{"formula": "wurtzite GaN", "sg": "P63mc", "case": "defect pair of an iron-on-gallium substitution and a boron-on-gallium substitution (FeGa–BGa), charge -1, spin 2, about C1 symmetry, nucleus: Fe with 4 N at 2.04 to 2.08 Å, part of the defect and with the most spin", "xc": "HSE06", "remark": "transition-metal guests' couplings missed their lab check; the orbital term is left out, and may be large", "principal ⁵⁷Fe hyperfine value (smallest in size) [MHz]": -6.73, "principal ⁵⁷Fe hyperfine value (middle in size) [MHz]": -11.4, "principal ⁵⁷Fe hyperfine value (largest in size) [MHz]": -25.3, "core-polarization part of the isotropic ⁵⁷Fe hyperfine coupling [MHz]": -29.6}